Simulation summary

- PtCuIn (P4/nmm): r2SCAN worst-axis ρ0λ 11.3 ×10⁻¹⁶ Ω m²
- orthorhombic EuCuIn4 (Cmcm): r2SCAN worst-axis ρ0λ 23.7 ×10⁻¹⁶ Ω m²
- rhombohedral Sc8CSe3S4 (R-3m): r2SCAN worst-axis ρ0λ 22.7 ×10⁻¹⁶ Ω m²
- monoclinic Ca2ScIrO6 (P21/c): r2SCAN worst-axis ρ0λ 42.1 ×10⁻¹⁶ Ω m², transport spin polarization Pt -100 %
- rhombohedral SrRhCuZn (R3m): r2SCAN worst-axis ρ0λ 31.7 ×10⁻¹⁶ Ω m²
- tetragonal Hf4Mn (I4/m): r2SCAN worst-axis ρ0λ 21.1 ×10⁻¹⁶ Ω m²
- tetragonal Pd5InSe (P4/mmm): r2SCAN worst-axis ρ0λ 19.3 ×10⁻¹⁶ Ω m²
- tetragonal Ni5Cu4 (I4/mmm): r2SCAN worst-axis ρ0λ 8.15 ×10⁻¹⁶ Ω m², transport spin polarization Pt 63 %
- Ni2S3 (R-3): r2SCAN worst-axis ρ0λ 50.3 ×10⁻¹⁶ Ω m², transport spin polarization Pt 55 %
- orthorhombic CaLaAu3 (Cmcm): r2SCAN worst-axis ρ0λ 19.7 ×10⁻¹⁶ Ω m²
- orthorhombic HfZn4 (Imma): r2SCAN worst-axis ρ0λ 17.1 ×10⁻¹⁶ Ω m²
- orthorhombic Sc6TiRh5 (Cmmm): r2SCAN worst-axis ρ0λ 28.7 ×10⁻¹⁶ Ω m²
- tetragonal V4MoFe (P4/mmm): r2SCAN worst-axis ρ0λ 26.9 ×10⁻¹⁶ Ω m²
- BaMgCu2 (P63/mmc): r2SCAN worst-axis ρ0λ 22.2 ×10⁻¹⁶ Ω m²
- monoclinic MoAl3 (C2/m): r2SCAN worst-axis ρ0λ 971 ×10⁻¹⁶ Ω m²
- tetragonal Ta2Pd9Te (P4/mmm): r2SCAN worst-axis ρ0λ 82.2 ×10⁻¹⁶ Ω m²
- tetragonal Er2CoGa8 (P4/mmm): r2SCAN worst-axis ρ0λ 28.5 ×10⁻¹⁶ Ω m²
- monoclinic Ta2V4C3P3 (C2/c): r2SCAN worst-axis ρ0λ 17.0 ×10⁻¹⁶ Ω m²
- orthorhombic LaPt3In2 (Pnma): r2SCAN worst-axis ρ0λ 47.2 ×10⁻¹⁶ Ω m²
- hexagonal BaRh3Zn2 (P6/mmm): r2SCAN worst-axis ρ0λ 17.3 ×10⁻¹⁶ Ω m²
- Ca3Ag4Ge4 (Immm): r2SCAN worst-axis ρ0λ 22.9 ×10⁻¹⁶ Ω m²
- orthorhombic BaRu2C2 (Fddd): r2SCAN worst-axis ρ0λ 64.3 ×10⁻¹⁶ Ω m²
- tetragonal Hf2TaPt9 (P4/mmm): r2SCAN worst-axis ρ0λ 41.8 ×10⁻¹⁶ Ω m²
- tetragonal La2NiPd3Al4 (P-4m2): r2SCAN worst-axis ρ0λ 33.3 ×10⁻¹⁶ Ω m²
- TaFeB4 (P6/mmm): r2SCAN worst-axis ρ0λ 26.5 ×10⁻¹⁶ Ω m²
- CaPdGa2Si (Cmcm): r2SCAN worst-axis ρ0λ 17.9 ×10⁻¹⁶ Ω m²
- tetragonal La2FeGa2Ge4 (I4/mmm): r2SCAN worst-axis ρ0λ 24.6 ×10⁻¹⁶ Ω m²
- tetragonal Sc4RhAl3 (P4/mmm): r2SCAN worst-axis ρ0λ 31.9 ×10⁻¹⁶ Ω m²
- monoclinic Ag7Se2S2 (Cm): r2SCAN worst-axis ρ0λ 91.1 ×10⁻¹⁶ Ω m²
- YAg6In6 (Immm): r2SCAN worst-axis ρ0λ 19.3 ×10⁻¹⁶ Ω m²
- tetragonal AuPb2 (I4/mcm): r2SCAN worst-axis ρ0λ 16.9 ×10⁻¹⁶ Ω m²
- orthorhombic Fe3Ir (Pmmn): r2SCAN worst-axis ρ0λ 21.0 ×10⁻¹⁶ Ω m²